Computed values

an antiparallel bilayer of HfS2 sliding from AbC AcB to AbC BaC stacking, under a vertical pressure of 8 GPa, sites lettered from the bottom, anions in capitals by rev-vdW-DF2 (remark: the same calculation in r2SCAN+rVV10 missed its lab check; sensitive to the choice of valence shells) -> domain wall width w_shear (FK model) 2.22 nm
stack of two antiparallel PtS2 monolayers slipping from the AbC AcB to the AbC BaC stacking sequence, at -2% biaxial strain, sites lettered from the bottom, anions in capitals by rev-vdW-DF2 (remark: the same calculation in r2SCAN+rVV10 missed its lab check; sensitive to the choice of valence shells) -> domain wall width w_shear (FK model) 2.99 nm
sliding parallel H-MoTe2 bilayer (initial stacking AbA BcB, final stacking AbA CaC), under a vertical pressure of 0.5 GPa, sites lettered from the bottom, anions in capitals by rev-vdW-DF2 (remark: the same calculation in r2SCAN+rVV10 missed its lab check; sensitive to the choice of valence shells) -> domain wall width w_shear (FK model) 2.95 nm
stack of two antiparallel SnS2 monolayers slipping from the AbC AcB to the AbC BaC stacking sequence, under a vertical pressure of 2 GPa, sites lettered from the bottom, anions in capitals by r²SCAN+rVV10 (remark: this method missed its lab check) -> domain wall width w_shear (FK model) 2.69 nm
a parallel bilayer of MoSe2 sliding from AbA BcB to AbA CaC stacking, at +2% biaxial strain, sites lettered from the bottom, anions in capitals by DFT-LDA (remark: the same calculation in r2SCAN+rVV10 missed its lab check) -> domain wall width w_shear (FK model) 3.15 nm